{"compound": "rubidium copper mercury chloride RbCu2HgCl6", "space_group": "P-1, no. 2", "method": "r2SCAN+U+rVV10", "electrons per atom (filled shells, Cl 3p)": 5.6, "band centre from the valence band top (filled shells, Cl 3p) [eV]": -3.06}
{"compound": "Ni(NH3)6(I3)2", "space_group": "C2/c, no. 15", "method": "r2SCAN+U+rVV10", "electrons per atom (filled shells, I 5p)": 5.2, "band centre from the valence band top (filled shells, I 5p) [eV]": -1.62}
{"compound": "C2H10Ce2F10N2", "space_group": "C2/c", "method": "r2SCAN+rVV10", "electrons per atom (filled shells, N 2p)": 4.1, "band centre from the valence band top (filled shells, N 2p) [eV]": -5.25, "electrons per atom (filled shells, H 1s)": 0.6, "band centre from the valence band top (filled shells, H 1s) [eV]": -4.65, "electrons per atom (filled shells, Ce 5d)": 1.1, "band centre from the valence band top (filled shells, Ce 5d) [eV]": -2.41}
{"compound": "Ag2As3Se6", "space_group": "C2/m, no. 12", "method": "r2SCAN", "electrons per atom (filled shells, Ag 4d)": 9.8, "band centre from the Fermi level (filled shells, Ag 4d) [eV]": -4.01, "electrons per atom (filled shells, As 4s)": 1.9, "band centre from the Fermi level (filled shells, As 4s) [eV]": -10.47, "electrons per atom (filled shells, As 4p)": 2.7, "electrons per atom (filled shells, Se 4p)": 4.4}
{"compound": "barium lanthanum vanadium oxide Ba3LaV3O12", "space_group": "Cm, no. 8", "method": "r2SCAN", "electrons per atom (filled shells, Ba 5p)": 5.9, "band centre from the valence band top (filled shells, Ba 5p) [eV]": -9.87, "electrons per atom (filled shells, La 5d)": 1.0, "band centre from the valence band top (filled shells, La 5d) [eV]": -2.46, "electrons per atom (filled shells, La 4f)": 0.2, "band centre from the valence band top (filled shells, La 4f) [eV]": -1.60}
{"compound": "strontium indium arsenide SrInAs", "space_group": "Pnma, no. 62", "method": "r2SCAN+rVV10", "electrons per atom (filled shells, In 5s)": 1.1, "band centre from the Fermi level (filled shells, In 5s) [eV]": -6.69, "electrons per atom (filled shells, In 5p)": 2.2, "electrons per atom (filled shells, As 4s)": 1.6, "band centre from the Fermi level (filled shells, As 4s) [eV]": -11.13, "electrons per atom (filled shells, As 4p)": 4.3}
{"compound": "potassium mercury tin selenide K2HgSnSe4", "space_group": "I-42m, no. 121", "method": "r2SCAN+rVV10", "electrons per atom (filled shells, K 3p)": 6.0, "band centre from the valence band top (filled shells, K 3p) [eV]": -13.23, "electrons per atom (filled shells, Hg 5d)": 10, "band centre from the valence band top (filled shells, Hg 5d) [eV]": -5.97, "electrons per atom (filled shells, Sn 5s)": 1.3, "band centre from the valence band top (filled shells, Sn 5s) [eV]": -7.52}
{"compound": "thallium lead neptunium sulfide Tl2PbNpS4", "space_group": "P2/m, no. 10", "method": "r2SCAN+rVV10", "electrons per atom (filled shells, Np 6d)": 2.3, "electrons per atom (filled shells, Np 5f)": 3.9, "band centre from the valence band top (filled shells, Np 5f) [eV]": -1.36, "electrons per atom (filled shells, S 3p)": 4.5, "band centre from the valence band top (filled shells, S 3p) [eV]": -2.70}